Simulation summary

At the PBE0 level, carbon replacing oxygen paired with titanium replacing hafnium in baddeleyite-type hafnium oxide (remark: some electrons of C_O–Ti_Hf(-3) may be the host's own) shows a binding energy (positive if they attract) (C_O(-2) + Ti_Hf(-1) → C_O–Ti_Hf(-3)) of -0.58 eV.